According to optB88-vdW//rev-vdW-DF2, the CH3C(O)2CHC(CH3)O* + O* → CH3C(O)2CHC(CH2)O* + OH* step on the (100) surface of Rh (remark: the same calculation in rev-vdW-DF2 missed its lab check; a lower path, on which other bonds change too, may exist) has a ΔE‡ from the separately adsorbed reactants of 0.92 eV.

At the rev-vdW-DF2 level, the elementary step Ru(acac)2* + O* → Ru(acac)* + CH3C(O)2CHC(CH3)O* (acac = acetylacetonate) on Ru(10-11) (acac: acetylacetonate) (remark: this method missed its lab check; the path may rise further; a much lower path may exist; only an estimate, as no saddle converged) shows a ΔE‡ from the separately adsorbed reactants of 2.36 eV.

According to optB88-vdW//rev-vdW-DF2, aluminum-assisted abstraction MoCl4* + Al* → MoCl3* + AlCl* on Mo(321) precovered with 5.4 Al per nm² (slab cell with a surface area of 1.11 nm²) (remark: the same calculation in rev-vdW-DF2 missed its lab check on clean surfaces' barriers; it may split as it lands; only an estimate, as no saddle converged) has a ΔE‡ from the separately adsorbed reactants of 0.65 eV.

At the optB88-vdW//rev-vdW-DF2 level, the reaction ZrCpCl3* + H* → ZrCpCl2* + HCl* on Al-terminated D023-ZrAl3(110) (remark: the same calculation in rev-vdW-DF2 missed its lab check; the path's real top is probably higher; only an estimate, as no saddle converged) shows a ΔE‡ from the separately adsorbed reactants of 1.49 eV.

At the RPBE//rev-vdW-DF2 level, the reaction Al(CH3CH(CH2)CH3)2* + Ni(tmeda)Cl2* → Al(CH3CH(CH2)CH3)2Cl* + Ni(tmeda)Cl* on Al/Ni-terminated NiAl(110) (tmeda: tetramethylethylenediamine) (remark: the path may rise further; only an estimate, as no saddle converged; further bonds break past the saddle) shows a ΔE‡ from the separately adsorbed reactants of 0.67 eV.

At the r2SCAN+rVV10//rev-vdW-DF2 level, *NH3 + *O → *NH2 + *OH on the mixed Al/Ru-terminated RuAl(110) surface (remark: the same calculation in rev-vdW-DF2 missed its lab check; the barrier may be too low, as DFT didn't follow the whole path; the slab's lower magnetic state isn't used) shows a ΔE‡ from the separately adsorbed reactants of 1.22 eV.

According to RPBE//rev-vdW-DF2, fluorine-assisted abstraction Si2H6* + F* → SiH3SiH2* + HF* on Ir(211) precovered with 12.8 F per nm² (slab cell with a surface area of 1.09 nm²) (remark: the layer rearranges into a higher form than its reference, and a lower one may exist; a pose with a barely broken bond is lower; an adsorbed state may be short-lived; it may split as it lands; an earlier saddle may be higher; the top lies below the separated reactants or products) has a ΔE‡ from the separately adsorbed reactants of -0.46 eV.

At the rev-vdW-DF2 level, MoCl5* + SiCl3* → MoCl4* + SiCl4* on Si-terminated h-MoSi2(10-11) (remark: this method missed its lab check; the surface itself rearranges; further bonds break past the saddle) shows a ΔE‡ from the separately adsorbed reactants of 0.93 eV.